Compound; Space group; Theory; Result
IrMnRuTa; F-43m; DFT-r2SCAN; "imaginary dielectric function ε_2 (interband only) at 0.5 eV 43; imaginary dielectric function ε_2 (interband only) at 0.75 eV 33; imaginary dielectric function ε_2 (interband only) at 1 eV 31; imaginary dielectric function ε_2 (interband only) at 1.25 eV 30; imaginary dielectric function ε_2 (interband only) at 1.5 eV 23; imaginary dielectric function ε_2 (interband only) at 2 eV 19"
Rb3Ac2UTe6; C2/m; r2SCAN+rVV10; "shortest U–Te distance 3.22 angstrom; shortest Ac–Te distance 3.33 angstrom; shortest Rb–Te distance 3.64 angstrom"